Computed values

DFT-r2SCAN run on monoclinic (P21/c) Hf0.5Zr0.5O2 with Ge on 6.25% of the cation sites and Ti on 6.25% of the cation sites, stress-free, one quasi-random Hf14Zr14Ge2Ti2O64 cell (remark: not checked against measurements) finished: shortest edge of the pseudocubic cell = 5.098 Å, middle edge of the pseudocubic cell = 5.129 Å, longest edge of the pseudocubic cell = 5.336 Å
PBEsol on HSE06 geometries run on α-quartz SiO2 (P3221), vacancy of Si, charge -3, spin 1/2, about C1 symmetry, nucleus: Si with 4 O at 1.61 to 1.64 Å, 1.61 Å from the atom with the most spin (remark: HSE06, which gave the structure, may spread the hole too far; the isotropic part lacks core polarization) finished: isotropic ²⁹Si hyperfine coupling a = 32.0 MHz, axial ²⁹Si hyperfine coupling b (A∥ = a + 2b) = -1.83 MHz
r2SCAN+rVV10 on r2SCAN geometries run on Al (Fm-3m), cleavage through a sheet of interstitial H in the (111) plane, 4.84 H per nm² or 1 per 3 primitive cells of the plane, neutral cell, cut between atomic planes 2.30 Å apart (remark: not checked against measurements) finished: change in the rigid work of separation per H atom (from the pure crystal's) = -0.51 eV, peak traction (in rigid separation, estimated at r2SCAN's peak opening) = 11.0 GPa, relative change in the peak traction (from the pure crystal's, estimated at r2SCAN's peak opening) = -22.0 %
PBEsol + transition-state theory with r2SCAN vibrations run on Pd adatom on PdSi(011) (MnP-type, Si-terminated), most stable termination, unreconstructed (remark: the same calculation in r2SCAN missed its lab check on pure metals' adatoms; this ideal face wouldn't be stable in equilibrium) finished: log10 of the defect's own diffusion coefficient in cm²/s at 300 °C (along [100]) = -9.1, log10 of the surface mass-transport diffusivity δD in cm³/s at 100 °C (along [100], stoichiometric crystal) = -37.0, log10 of the surface mass-transport diffusivity δD in cm³/s at 300 °C (along [100], stoichiometric crystal) = -27.3, log10 of the surface mass-transport diffusivity δD in cm³/s at 400 °C (along [100], stoichiometric crystal) = -24.6
HSE06 on r2SCAN geometries run on amorphous InGaZnO4 of low density (5.24 g/cm³), Zn atom (neighbours O at 1.93, 2.06, 2.18 and 2.30 Å; H at 1.78 Å; nearest metal Zn at 2.82 Å; 1.78 Å from the defect) at an O vacancy holding one H (charge 0; as H on metal; the missing O was bonded to 1 Ga and 2 Zn; nearest metals Ga at 1.8 Å, Zn at 1.9 Å, Zn at 2.1 Å, Zn at 2.8 Å and Zn at 3.8 Å) (remark: not checked against measurements; a learned potential made the glass; it may ionize in a larger cell; the isotropic part lacks core polarization; this form is never the stable one in HSE06) finished: isotropic ⁶⁷Zn hyperfine coupling = 53.2 MHz, principal ⁶⁷Zn hyperfine value (smallest in size) = 50.7 MHz, principal ⁶⁷Zn hyperfine value (middle in size) = 51.0 MHz, principal ⁶⁷Zn hyperfine value (largest in size) = 57.8 MHz
LC-ωPBE-D3(BJ)/SMD//B3LYP-D4 with no outer waters run on aqueous ligand exchange [Cr(H2O)6]³⁺ + C3H2O4²⁻ → [Cr(C3H2O4)(H2O)4]⁺ + 2 H2O, ligand, in any protonation state: malonate (remark: the same calculation in ωB97M-V/SMD missed its lab check; the method's mean absolute error on like measurements is 8.8 log units) finished: log10 of the binding constant at 25 °C = 28.0
r2SCAN+rVV10 run on β-Si3N4(0001) surface terminated with 6.0 OH nm⁻² and 6.0 NH nm⁻², HfI4 adsorbed, A = 1.50 nm² per cell (remark: includes a surface proton's move; the slab has a lower form) finished: shortest distance from the molecule's Hf to the surface's O = 1.93 Å, elongation of the molecule's most stretched Hf-I bond on adsorption = 7 %, net Bader charge of the adsorbed molecule = -0.08 e
r2SCAN ΔSCF on HSE06 geometries run on model 2 of the polar SiO2/4H-SiC interfaces, Si atom (bonded to 4 C at 1.78 to 1.94 Å; 1.8 Å from the defect's centre; 1.3 Å into the 4H-SiC from the interface at the C face (000-1) of 4H-SiC) at a C dangling bond (backed by three Si) (charge -1; 0.8 Å into the 4H-SiC from the interface at the C face (000-1) of 4H-SiC) in a stack (remark: atoms' shifts narrowly missed their lab check; one small model of the interface; the frozen core made Si's shifts 12% too large in test molecules) finished: core-level Si 2p binding-energy shift (relative to the same atom without the defect) = -1.00 eV
DFT-r2SCAN run on amorphous phase of In-Ga-Zn-O with 2:1:1 cation stoichiometry, O atom (neighbours In at 2.09 Å (which has 5 O), In at 2.13 Å (4 O), In at 2.29 Å (6 O), In at 2.30 Å (6 O); 2.55 Å from the defect) at an O vacancy (charge +2; the missing O was bonded to 3 In; nearest metals In at 2.2 Å, In at 2.5 Å, Ga at 2.7 Å, Zn at 2.7 Å and Zn at 2.8 Å) (remark: not checked against measurements; a learned potential made the glass; includes a lasting rearrangement of the glass; without the cell's charged background, about 0.2 eV higher per unit of positive charge; with the core hole its sign may differ) finished: initial-state O 1s binding-energy shift (relative to its element's mean in the defect-free film) = 0.92 eV, initial-state O 1s binding-energy shift (relative to the same atom without the defect) = 0.65 eV
HSE06 ΔSCF on r2SCAN geometries run on rutile GeO2, Ti_{Ge} center, charge 0, atom: O with 2 Ge at 1.88 to 1.90 Å and 1 Ti at 1.93 Å, 1.9 Å from the defect (remark: such values missed their lab check) finished: core-level O 1s binding-energy shift (relative to the perfect crystal) = -0.31 eV
DFT-r2SCAN run on RuAl (Pm-3m), in biaxial tension in (111), equal strains in the plane, free along its normal (remark: run without spin, though a magnetic state lies lower at the highest stress; past the first instability in r2SCAN) finished: distance between the Ru-Al neighbours that the load stretches most (at 22% biaxial strain) = 3.076 Å, distance between the Ru-Al neighbours that the load stretches most (at 24% biaxial strain) = 3.122 Å
PBE0-D3(BJ)//ωB97X-D3(BJ) run on gas-phase silylation Ni(CH2CHCH2)Cp + Si2H6 → Ni(SiH3)Cp + SiH3CH2CHCH2 (remark: not checked against measurements; the saddle lies below the separated products) finished: activation enthalpy at 298 K (from separated reactants, singlet path) = 51.3 kJ/mol
rev-vdW-DF2 run on P2/Mo(321) adsorption system (remark: some starts fell apart, so it may be short-lived) finished: net Bader charge on the adsorbate = -1.07 e, work function change on adsorption (one adsorbate per 1.11 nm²) = 0.28 eV, highest harmonic wavenumber of the adsorbate = 428 cm-1
DFT-PBEsol run on Ge(100)-(2×1):H with one H bonded to each Ge of every dimer, band of the rock of CH3 bonded to N (mixed with the rock of CH3 bonded to C; the lower in wavenumber of 2 such; 4 modes per cell) at the reacting site after the step Ge-H* + Hf(NEtMe)4 → Ge-Hf(NEtMe)3* + HNEtMe, in-plane cell area of 1.3 nm² (remark: the product may have lower forms) finished: harmonic wavenumber (intensity-weighted mean) = 1062 cm-1
DFT-r2SCAN run on interstitial-site O at the 86° asymmetric boundary joining (8 -9 1 5) and (4 -3 -1 -15) grain surfaces in Ru (hcp), MLFF-screened site, rank 3 out of 143 counting from the most stable, areal solute concentration 0.97 atoms/nm² finished: shortest O-Ru distance = 1.96 Å, Bader charge of the O solute = -0.99 e, Voronoi volume of the O solute = 11.6 Å³
DD-PBE0 on HSE06 geometries run on GaN, v_{Ga}–Mg_{Ga} pair, charge -1, spin 3/2, about C1 symmetry, nucleus: Ga with 4 N at 1.93 to 1.95 Å, 5.15 Å from the atom with the most spin finished: net spin on the atom (in its Voronoi cell) = -0.002 electrons